Within r2SCAN molecular dynamics, the recoil ejection of HfCl4 from the surface of clean amorphous HfO2 after replacing O with 2 Cl at 7.5 nm⁻² (HfCl4 with its shared ligands kicked outward normal to the surface, its Hf bonded to 2 surface Cl atoms and its Cl atoms making 1 bonds to surface Hf, Hf 1.39 Å under the uppermost atom, 1.19 nm², 0 K, one run at 5.693 eV recoil) (remark: a learned potential made the glass) is found to have a normal translational energy of HfCl4 at t = 602.02 fs of 0.94 eV and a normal translational energy of HfCl4 at t = 671.02 fs of 0.92 eV.